Computed values

Formula & System & Method & Remark & Relative energy of the parent bulk polymorph, referenced to bulk monoclinic P21/c [meV per cation] \\
\hline
a free-standing (001) film of 8 cation layers cut from polar orthorhombic (Pca21) HfO2 & polar axis c, with 2 H2O taken up on each face per 26 Å² cell, faces named by its polarization as cut & PBEsol on r²SCAN+rVV10 geometries & not checked against measurements & 60.0 \\
slab model of the tetragonal Hf$_{0.5}$Zr$_{0.5}$O$_{2}$ (112) surface (P42/nmc, free-standing, 6 cation layers) & indices in the a, b, c = 3.6, 3.6, 5.2 Å setting, Hf/Zr alternating plane by plane, adsorbate-free & HSE06 on r²SCAN+rVV10 geometries & not checked against measurements & 124.8 \\
slab model of the tetragonal ZrO$_{2}$ (112) surface (P42/nmc, free-standing, 8 cation layers) & indexed with a = 3.6 Å, b = 3.6 Å, c = 5.2 Å, coverage of 1 NH$_{3}$ per 37 Å² on each surface & r²SCAN+rVV10 & not checked against measurements & 60.9 \\